## bare (100) face of TiN vs. amorphous SiO2 with 4.1 OH per nm², initial uptake of bis(cyclopentadienyl)dihydridomolybdenum after the inhibitor butanethiol (100 Pa; a layer with a one-molecule gap in each cell wherever it stays), 10 Pa precursor partial pressure
transition-state theory on r²SCAN+rVV10 (no better than guessing on published processes) results
remark: this method missed its lab check on sticking probabilities; first steps on ideal surfaces, not a film's selectivity; one patch of a glass that a learned potential made; the limits are for a further step that takes 1 s or no time; the slab has a lower form; this approach missed its lab check on selectivity; uptake on SiO2 may be too high; uptake on TiN(100) is rough
lower-bound estimate of the decadic logarithm of the uptake-rate ratio of TiN(100) to SiO2 at 150 °C: -42.0
lower-bound estimate of the decadic logarithm of the uptake-rate ratio of TiN(100) to SiO2 at 250 °C: -30.2
lower-bound estimate of the decadic logarithm of the uptake-rate ratio of TiN(100) to SiO2 at 350 °C: -23.6
upper limit of log10 of the uptake rate on TiN(100) over that on SiO2 at 150 °C: -24.4
upper limit of log10 of the uptake rate on TiN(100) over that on SiO2 at 250 °C: -19.8
upper limit of log10 of the uptake rate on TiN(100) over that on SiO2 at 350 °C: -16.7